DFT results

formula	space group	case	functional	result
In2GaAs3	I-4m2, no. 119	at the lattice parameters of In2GaP3	PET-MAD-S 1.6 (machine-learned potential)	isotropic shear modulus μ (Hill approximation) 28.91 GPa; polycrystalline Young's modulus (Hill) 78.60 GPa; elastic constant C11 138.0 GPa; elastic constant C12 58.03 GPa; elastic constant C13 81.95 GPa; elastic constant C33 120.2 GPa
TiMoAl4	Amm2, no. 38	-	MACE-MPA-0 (machine-learned potential)	isotropic shear modulus μ (Hill approximation) 59.75 GPa; polycrystalline Young's modulus (Hill) 157.0 GPa; Poisson's ratio (Hill) 0.314; longitudinal wave velocity of the polycrystalline aggregate 6.974 km/s; speed of sound (shear waves, polycrystal) 3.633 km/s; Debye temperature derived from elastic moduli 486.6 K